DFT results

AuAlO2 [R-3m] by PBEsol+U+D3 (remark: doubtful) -> hole mass (harmonic mean over directions) 0.415 m_e
BaCaTi2O6 [P4/mmm] by DFT (PBE) (remark: doubtful) -> hole mass (harmonic mean over directions) 1.232 m_e
Zn2BiNbN4 [Pm] by DFT (PBEsol) -> hole mass (harmonic mean over directions) 0.657 m_e
Ca6O4SeS [P-3m1] by PBE+D3(BJ) -> hole mass (harmonic mean over directions) 0.576 m_e
CaMg2PBi [P3m1] by DFT (PBEsol) -> hole mass (harmonic mean over directions) 0.203 m_e
cubic double perovskite Sr2CdWO6 [Fm-3m], at 2 GPa by DFT (r2SCAN) (remark: doubtful) -> hole mass (harmonic mean over directions) 0.632 m_e
ordered Ge0.375Si0.625 [Pm] by DFT (PBE) (remark: doubtful: the gap is so narrow that the bands may be inverted) -> hole mass (harmonic mean over directions) 0.157 m_e
Cd2ZnS3 [C2], +2% equibiaxial strain in (001), other strain components zero by DFT (PBEsol) -> hole mass (harmonic mean over directions) 0.295 m_e, mean in-plane stress, positive in tension 2.752 GPa
ordered Hf0.5Zr0.5O2 [P-4m2] by AM05 (remark: doubtful) -> hole mass (harmonic mean over directions) 1.196 m_e
CsCu3S2 [P-3m1] by MS2 -> hole mass (harmonic mean over directions) 0.621 m_e
Sc2GaAlO6 [P-6m2], -0.75% uniaxial strain along [1-100] by DFT (r2SCAN) -> hole mass (harmonic mean over directions) 1.205 m_e, energy relative to the unstrained cell 0.433 meV/atom, uniaxial stress, positive in tension -1.741 GPa
fluorite-type BaF2 by rev-vdW-DF2 (remark: doubtful) -> hole mass (harmonic mean over directions) 3.768 m_e
YGaN2 [R-3m] by DFT (PBEsol) -> hole mass (harmonic mean over directions) 0.681 m_e
BaCaHfZrO6 [I-4], +1% equibiaxial strain in (100), other strain components zero by DFT (r2SCAN) (remark: doubtful) -> hole mass (harmonic mean over directions) 1.398 m_e
ScBN2 [P3m1], on the lattice of InBN2 by DFT (PBEsol) -> hole mass (harmonic mean over directions) 0.924 m_e
Ga4Se3S [P3m1] by PBEsol+D3(BJ) -> hole mass (harmonic mean over directions) 0.237 m_e
PbGeTi2O6 [P4/mmm], under 10 GPa by DFT (LDA) -> hole mass (harmonic mean over directions) 0.390 m_e
Ba2LaNbO6 [C2/m], +2% isotropic strain within the (001) plane by DFT (PBEsol) -> hole mass (harmonic mean over directions) 1.849 m_e, energy relative to the unstrained cell 6.394 meV/atom, mean in-plane stress, positive in tension 3.335 GPa
LaYAl2O6 [Fm-3m] by DFT (PBE) -> hole mass (harmonic mean over directions) 0.800 m_e
ordered In0.5Al0.5N [P3m1] by DFT (PBEsol) -> hole mass (harmonic mean over directions) 0.400 m_e
K3RbSeO4 [R3m] by DFT (PBE) (remark: doubtful) -> hole mass (harmonic mean over directions) 5.989 m_e
BaSrZr2O6 [P4/mmm], [100]–[001] shear strain: +2.25% by DFT (LDA) (remark: doubtful) -> hole mass (harmonic mean over directions) 1.192 m_e
Zn2SiGeAs4 [Pc] by DFT (r2SCAN) -> hole mass (harmonic mean over directions) 0.183 m_e
Sr2HfTiO6 [Amm2], -2.4% isotropic strain within the (001) plane by DFT (PBE) (remark: doubtful) -> hole mass (harmonic mean over directions) 1.453 m_e